Computed values

| Compound | Space group | System | Method | Result |
|---|---|---|---|---|
| TlGeSbBr6 | P312 | - | PET-OMat-S (machine-learned potential) | volume 38.1 Å3/atom |
| InGaF6 | R-3 | (11-20) surface, 7.8 Å film | HSE06 hybrid DFT | calculated minimum vertical band gap 5.705 eV |